DFT results

MS1 run on AuRu2Y5 (space group Fmmm), neutral antisite Y on the Ru sublattice (site 2 of 2), periodic cell with 32 atoms finished: density of states N(E) averaged over approximately E_F ± 0.4 eV = 0.886 states/eV per atom
PET-MAD-S 1.6 (machine-learned potential) run on Ba2MgMoO6 (space group Fm-3m) finished: shear modulus (VRH average) = 81.48 GPa, Young's modulus (Voigt–Reuss–Hill average) = 201.8 GPa, c11 = 214.7 GPa, c12 = 85.28 GPa, c44 = 95.06 GPa, Poisson's ratio (Voigt–Reuss–Hill average) = 0.238
HSE06 run on AlIn3N2P2 (space group Amm2), neutral vacant N site (next to 4 In), 32-atom host supercell, chemical potentials taken from the elemental phases (remark: doubtful: it includes the strain energy of another functional's geometry) finished: formation energy = 0.7 eV
rVV10 run on Sb2SnTe4 (space group R-3m), Ga substitutional on Sn, on 1 of 4 sublattice sites finished: calculated energy gap between occupied and unoccupied states = 0.000 eV
PBEsol run on CaGa4O7 (space group C2/c), Sn substituting for Ga (site 1 of 2), 1 in 8 finished: energy of substitution = 2.3 eV
r2SCAN run on monoclinic MoO4Rb2, N substitutional on O (site 1 of 3), on 1 of 16 sublattice sites finished: cell parameter a = 12.84 angstrom, lattice parameter b = 6.294 angstrom, c = 7.871 angstrom, average distance from the dopant site to its nearest neighbor = 1.849 angstrom, change in average atomic volume = 0.882 %
r2SCAN run on Ca2MgPd3Sb4 (space group P-4m2), neutral Sb interstitial, 30-atom cell finished: density of states N(E) averaged over approximately E_F ± 0.4 eV = 0.332 states/eV per atom
HSE06 run on Pt3Si (space group Pnma), (100) surface, 8.3 Å film finished: density of states N(E) averaged over approximately E_F ± 0.2 eV = 0.297 states/eV per atom
r2SCAN run on CHf6N7Zr2 (space group Pmmm), neutral vacant Hf site (site 1 of 4), 32-atom host supercell, chemical potentials taken from the elemental phases (remark: doubtful) finished: formation energy = 2.1 eV
MS-PBEl run on (10-10) NbNi3 surface (space group P63/mmc), film thickness 8.8 Å finished: calculated E_gap = 0.0 eV
HISS run on C3Co6In2MgRu3 (space group C2/m) finished: density of states N(E) averaged over approximately E_F ± 0.4 eV = 0.173 states/eV per atom, spin polarization around the Fermi energy = 38.94 %, maximum site-projected spin moment = 1.604 Bohr magnetons
r2SCAN run on CaGe2PdPt (space group P4/nmm) finished: ΔH_f = -0.8 eV atom⁻¹
SevenNet-l3i5 (machine-learned potential) run on PdPS (space group P213), neutral S vacancy, 24-atom cell, from the pure elements finished: formation energy = 1.3 eV
SG4 run on Ba2YS3 (space group C2/m), (010) surface, 18.9 Å film finished: electron work function = 2.4 eV
r2SCAN run on Li2AgMnCl6 (space group P1), neutral Cl vacancy (site 3 of 6), 30-atom cell finished: cell spin magnetic moment = 13 Bohr magnetons, maximum site-projected spin moment = 4.394 Bohr magnetons
optB88-vdW run on Cl4NaOOs (space group C2/m), atomically thin sheet, layer number N = 1 (remark: doubtful) finished: magnetization M = 0.1 μB per atom